Simulation summary

With r2SCAN with spin-orbit coupling, we obtain for tetragonal Cu2MgSnTe4 (copper magnesium tin telluride) (No. 121) a ΔE_valley (VBM, r2SCAN) of 0.000 meV.